r2SCAN run on Ta4Ru5Rh (space group C2/m) finished: DOS(EF) = 0.44 per eV per atom
r2SCAN run on Au1 Ni3 Y4 (space group Pmm2) (remark: metallic, and in good metals electrons carry most of the heat) finished: Pugh ratio (K/G) = 3.29, vl = 4.03 km s⁻¹, transverse sound velocity = 1.87 km s⁻¹, average sound speed v_avg = 2.11 km s⁻¹, θD = 227 K, lower limit of lattice thermal conductivity = 0.57 W m-1 K-1
HSE06 run on Cs1 S2 Se1 (space group C2/c) finished: calculated electronic band gap = 0.00 eV
r²SCAN+U+rVV10 run on Cd1 Cl6 Cr1 Na1 (space group P-31c) finished: CBM effective mass = 17.00 m_e
r2SCAN run on Ir1 Mg4 Pd3 (space group P4/mmm) finished: spectral extent of optical hyperbolicity = 0.00 eV, ⟨ε2^inter⟩ (800–2500 nm) = 31
r²SCAN+rVV10 run on C4H16Cl4N2O2Pd (space group P21/c) finished: average Bader volume of N = 10.2 Å^3, average Bader volume of H = 4.1 Å^3, average Bader volume of Pd = 21.6 Å^3, average Bader volume of C = 7.8 Å^3, average Bader volume of O = 20.5 Å^3, average Bader volume of Cl = 28.8 Å^3
r2SCAN run on Ge3 La1 (space group P63/mmc) finished: DOS(EF) = 0.40 per eV per atom
r2SCAN run on G-phase Ti6Ni16Ge7 finished: occupation n_4p per Ge atom = 3.3, occupied Ge 4p band centre relative to EF = -4.55 eV